M-phase (P21/c) ZrO$_2$ (111) film with 5 layers of metal ions and vacuum on both sides, uncapped, biaxial strain: -3% | r²SCAN+rVV10 (remark: not checked against measurements; the k-mesh can miss a band edge) | electron affinity (from the bulk band edge, mean of both faces): 3.00 eV
ZnO in its bulk form [P63mc], etch reaction ZnO(s) + 2 HCl(g) + 2 THF(g) → ZnCl2(THF)2(g) + H2O(g) | ωB97M-V//r²SCAN+rVV10 (remark: only r2SCAN+rVV10 has a lab check's verdict) | overall reaction energy per atom removed: -1.63 eV
beta-Ga2O3 [C2/m], Al on Ga's site next to interstitial O, in its lowest form at each charge | DFT (r2SCAN) (remark: not checked against measurements) | lowest principal value of the elastic dipole (positive if it expands the crystal) (charge -2, Fermi level at the valence band top): -5.9 eV | middle principal value of the elastic dipole (positive if it expands the crystal) (charge -2, Fermi level at the valence band top): 12.8 eV | highest principal value of the elastic dipole (positive if it expands the crystal) (charge -2, Fermi level at the valence band top): 19.8 eV
an isolated pair of neutral Na and Xe atoms, lowest electronic state found, spin-unrestricted | scalar-relativistic r²SCAN (remark: spin-contaminated, so the true ground state's may differ) | net number of unpaired spins (0.6 Å apart): 1
Al_Ti in an MIM capacitor (orthorhombic Hf$_{0.5}$Zr$_{0.5}$O$_2$ insulator, TiN(111) electrodes), first atomic layer on the electrode side of interface 1, site bound to 3 N, 1 O and 1 Zr, 6.3×10¹³ defects/cm² | LAK (remark: one site in one model; includes another atom's leaving its site; the oxide holds a little charge at the Fermi level; only its sign was checked against measurements) | shift of the electron barrier (positive if the effective work function rises): 0.04 eV
bare NiSi (010) substrate (Pnma axes, b < a, c), B atom (bonded to 4 H and B, and to 2 Ni of the surface) of intact adsorbed B2H6, adsorption density 0.89 nm⁻² | RPBE ΔSCF on r²SCAN+rVV10 geometries (remark: not checked against measurements; the thin slab distorts; the surface is metastable, as it has a lower form; at best metastable, as a reacted form is lower; a bond of the surface opens) | core-level B 1s binding-energy shift (relative to B bonded to 4 H and B in gaseous B2H6, after adding the adsorbate-free surface's work function): -1.86 eV
180° domain wall on (010) in polar orthorhombic (Pca21) HfO$_2$, tetragonal pattern unchanged across the wall, polar layers staggered by half a cell, nonpolar axes a and b strained by +3% and 0%, respectively | DFT (PBEsol) (remark: not checked against measurements) | wall energy: 281.9 mJ/m² | barrier for the whole wall to move one step (with oxygen staying in its cation tetrahedron): 38.6 mJ/m² | change in polarization across the wall (with oxygen staying in its cation tetrahedron): 95.0 μC/cm²
model native oxide of Cu: Cu$_2$O(100), bridging OH coverage 5.6 per nm², reaction [C2H5O]* + MoCl5 → Cl* + [C2H5O]MoCl4 at a full inhibitor layer of ethanol (bound by EtOH + OH* → C2H5O* + H2O; 5.6 per nm²), less one molecule per cell,, 10 Pa gas pressure, 1.43 nm² cell | transition-state theory on rev-vdW-DF2//r²SCAN+rVV10 (remark: not checked against measurements; from a constrained structure, not a true saddle; in the adsorbed product the ligand only bridges to the surface; other bonds change too; with estimated vibrations) | log10 of the net rate per site in s⁻¹, ignoring competing reactions (250 °C): 3.8 | log10 of the net rate per site in s⁻¹, ignoring competing reactions (400 °C): 3.1 | log10 of the net rate per site in s⁻¹, ignoring competing reactions (550 °C): 2.6